r2SCAN+U gives orthorhombic Li2MnP4O12 [Pnma, orthorhombic] an average Bader volume per Li atom of 3.5 Å^3, an average Bader volume per Mn atom of 10.1 Å^3, an average Bader volume per P atom of 2.9 Å^3 and an average Bader volume per O atom of 16.1 Å^3.

r2SCAN meta-GGA predicts that cubic Ag3HfF8 [Pm-3m, cubic] has a g(EF) of 0.70 per eV per atom.

r2SCAN+rVV10 predicts that cubic cesium hexaiodotitanate has a Pugh ratio (K/G) of 1.88, a longitudinal acoustic velocity of 2.25 km/s, a transverse acoustic velocity of 1.25 km/s, a mean sound speed of 1.40 km/s, a Debye temperature (ΘD) of 120 K and a minimum lattice thermal conductivity of 0.22 W m⁻¹ K⁻¹.

HSE06 hybrid DFT predicts that trigonal NaTlMnI6 [P312, trigonal] has a largest absolute integrated magnetization in any Mn atomic sphere of 4.59 Bohr magnetons.

r2SCAN meta-GGA predicts that monoclinic La2PtAg [P2_1/m, monoclinic] has a ρλ product along the least favorable axis of 18.8 ×10⁻¹⁶ Ω m².

r2SCAN meta-GGA predicts that orthorhombic dicopper sulfide (Cu2S) [Pnma, orthorhombic] has a stiffness matrix element C44 of 21.0 GPa, a stiffness matrix element C55 of 16.1 GPa and a stiffness matrix element C66 of 7.7 GPa.

r2SCAN shifted to the HSE06 gap gives trigonal calcium magnesium nitride (CaMg2N2) [P-3m1, trigonal] a refractive index for 589 nm light polarised normal to the c axis of 2.27 and a refractive index along the c axis at 589 nm of 2.37.

r2SCAN+rVV10 gives triclinic C11H17FN8O3 [P-1, triclinic] a convex hull distance ΔE_hull of 149 meV per atom, an E_coh per atom of 4.66 eV atom⁻¹ and a crystallographic density Dx of 1.58 g/cm³.

r2SCAN meta-GGA predicts that rhombohedral RaAl2O(BO3)2 [R32, rhombohedral] has a principal EFG component Vzz at the Ra site of 3.18 ×10²¹ V/m², a Ra quadrupolar asymmetry parameter ηQ of 0.00, a principal EFG component Vzz at the Al site of -2.77 ×10²¹ V/m², an Al quadrupolar asymmetry parameter ηQ of 0.00, a magnitude of CQ(Al) of 9.81 MHz and a highest Al NQR frequency of 2.94 MHz.

r2SCAN meta-GGA predicts that orthorhombic UReB4 [Cmmm, orthorhombic] has a mean net atomic charge of U from Bader analysis of 1.69 e, a mean net atomic charge of Re from Bader analysis of 0.31 e and a mean net atomic charge of B from Bader analysis of -0.50 e.

r2SCAN+rVV10 gives C12H6Br4 [C2/c] a VB1–VB2 splitting of 0.00 eV.

r2SCAN shifted to the HSE06 gap predicts that monoclinic SmMoO4Cl [C2/m, monoclinic] has a refractive index n along [010] at λ = 589 nm of 1.89, a refractive index at 589 nm at 7° to the c axis of 2.02 and a n(589 nm) nearly ⊥ bc of 2.03.